First-principles data

* zincblende AlP (F-43m): PBE+D3(BJ) total (electronic + ionic) dielectric constant 10.2; vs experimental value: static permittivity 9.8 (zincblende)
* cubic ordered Mg0.75Zn0.25O (Pm-3m): GGA-PBE total (electronic + ionic) dielectric constant 13.8